Computed values

Calculations on tetragonal B2 Co2 Y1 (I4/mmm) (r²SCAN geometry) with r2SCAN meta-GGA yield an average Fermi velocity of 5.51 ×10⁵ m/s. With ωB97M-V/SMD//B3LYP-D4 with 12 explicit outer waters and a learned potential's vibrations, we obtain for the aqueous conversion of [In(CH5N)(H2O)5]³⁺ (octahedral, singlet, ligand bound by 1 amine N) to [In(CH5N)(H2O)6]³⁺ (pentagonal bipyramidal, singlet, ligand bound by 1 amine N) (balanced by liquid water; ligand, in any protonation state: methylamine) (remark: not checked against measurements; unsure by about 10 kJ/mol) a standard Gibbs energy change (ΔG°, 25 °C) of 32.0 kJ/mol. Calculations on the cell's unreacted Si-H bonds (6, held in place) around the step Si-H* + SiMe3Cl → Si-SiMe3* + HCl on H-passivated Si(100)-2×1 surface made up of H–Si–Si–H dimers (lateral cell size 1.2 nm²) with PBEsol Born charges (remark: not checked against measurements; the product may have lower forms; rough, from few k-points) yield a total integrated IR intensity of their stretching bands after the step (out-of-plane polarization) of 68 km/mol. With PBEsol on r2SCAN geometries, we obtain for silver diffusing by the vacancy mechanism in trigonal W$_{2}$C (tungsten hemicarbide) (P-31m) (W-site substitutional–vacancy pair, vacancy also on the W site) (remark: not checked against measurements) a solute–vacancy binding energy (positive = attractive) of 0.38 eV. With r2SCAN-D4//PBE0-D3(BJ), we obtain for the gas-phase reaction NbF5(thf) → NbF5 + THF (thf: tetrahydrofuran) (remark: not checked against measurements) an enthalpy of bond dissociation at 298 K of 106.6 kJ/mol. With DFT (PBEsol), we obtain for antipolar orthorhombic (Pbca) ZrO2 with Yb on 12.5% of the cation sites and compensating vacancies on 3.12% of the O sites (stress-free, one quasi-random Zr28Yb4O62 cell) (remark: not checked against measurements) a total energy difference with respect to the polar Pca2_1 polymorph of -9.9 meV per formula unit. Calculations on the electron-induced heterolytic cleavage InF$_{2}$(NH$_{2}$) → InF(NH$_{2}$)⁺ + F⁻ in the gas phase with r2SCAN-D4//ωB97X-D3(BJ) (remark: not checked against measurements) yield a thermochemical reaction threshold ΔE(0 K) of 9.09 eV. With binary-encounter-Bethe (BEB) theory on Hartree-Fock orbitals with an ωB97M-V threshold, we obtain for gaseous Mo(iPrCp)H (name: hydrido(isopropylcyclopentadienyl)molybdenum) (remark: not checked against measurements; Hartree-Fock's electronic state may differ from DFT's; a ground state's spin is unsure) a maximum total electron-impact ionization cross section of 24.2 Å² and an E(σ$_{max}$) for electron-impact ionization of 72 eV.